Computed values

Li4V7O12 (No. 4) | r²SCAN+U | wavenumber of the softest optical phonon: 118 1/cm
PdSnSe (P213) | r2SCAN meta-GGA | magnetic moment: 0.00 μB per atom
In3Se2S2 (No. 12) | DFT (PBEsol) | logarithmically averaged phonon energy ħω_log: 13.7 meV | London magnetic penetration depth of the defect-free crystal: 68 nm | ξ0 (clean limit): 1203 nm | λ⟨ω²⟩: 130 meV²
Heusler Co2MnSi (No. 225), j: 0.6, double counting: fixed, bands: r2scan, kelvin: 600 | r²SCAN+DMFT at 600 K with J = 0.6 eV and a fixed double counting | relative change in resistivity for a tenfold reduction in the assumed scattering rate: 24 % | paramagnetic PF (DMFT, 600 K): 3.2 μW/(cm K²) | electronic thermal conductivity κe in the paramagnetic state at 600 K from DMFT: 9.3 W/(m K)
PuBi2 (No. 63) | r²SCAN+rVV10 | spectral width of the hyperbolic region: 0.00 eV | CIELAB chroma: 3 | CIELAB lightness: 78 | a* (redness/greenness): 1 | CIELAB yellow-blue coordinate b*: 3 | plasma energy (minimum over polarisation directions): 1.25 eV
Mn2FeO5 (No. 11) | r²SCAN+U | calculated band gap: 0.26 eV
ThAl3 (No. 194) | Eliashberg theory (on r²SCAN's linear response, with PBEsol's spin-orbit correction) | electronic heat capacity coefficient calculated with r2SCAN, after any correction for spin-orbit interaction: 7.11 mJ/(mol K²) | Tc (anisotropic Eliashberg, r2SCAN, any SOC correction included): 0.0 K | total EPC strength: 0.34 | superconducting critical temperature Tc (isotropic Migdal–Eliashberg, r2SCAN, with any spin–orbit coupling correction): 0.0 K | λep⟨(ħω)²⟩ in r²SCAN, including any correction for spin–orbit coupling: 203 meV² | logarithmically averaged phonon energy ħω_log: 17.5 meV
TiAuGa2 (No. 123), (2 1 2)-oriented surface | r2SCAN meta-GGA | workfunction: 4.38 eV
ThAu2Si2 (No. 139) | r²SCAN, for the best-conducting or the mean polarisation (remark: above a zero of ε1 at 1.02 eV that is too damped to count) | first plasmon energy Ep (best-conducting or mean polarisation): 13.86 eV
Zr4Ta2C5 (No. 12), (1 3 1)-oriented surface | r2SCAN meta-GGA | γ_surf: 1.90 J m⁻²
chalcopyrite MgSiAs2 (I-42d), temperature: 300 | HSE06 hybrid DFT | κph at 300 K along the most thermally conductive direction, from the BTE at the HSE06 level: 19.99 W/(m K) | average lattice thermal conductivity without isotope scattering at 300 K from the Boltzmann transport equation using HSE06: 20.19 W/(m K) | four-phonon scattering rate normalized to the total rate for heat-carrying phonons at 300 K (BTE at the HSE06 level): 10.9 % | cutoff MFP giving half of the total lattice thermal conductivity at 300 K by the BTE with the HSE06 hybrid functional: 227.8 nm | lattice thermal conductivity κa at 300 K (Boltzmann transport, HSE06 hybrid functional): 19.99 W/(m K) | κL along b at 300 K (BTE, HSE06): 19.99 W/(m K)
cubic Laves phase HfCr2 | r²SCAN+rVV10 | modulus of rigidity (G): 74 GPa | Young's modulus (Y): 197 GPa
MgFeAl6Si2O12(BO3)2 (No. 26) | Meep, on r²SCAN+U with the gap of HSE06 | WGP extinction ratio at 193 nm: 0.7 dB | wire-grid polarizer transmittance at 193 nm: 92 %
Nb6GeC3 (P21/m) | r2SCAN meta-GGA | modulus of rigidity (G): 98 GPa | Young's modulus (Y): 257 GPa
Cu2GaO2(BO3) ludwigite | r²SCAN+U | compression modulus: 163 GPa
HgBeS2 (No. 122) | r2SCAN meta-GGA | magnetic moment: 0.00 μB per atom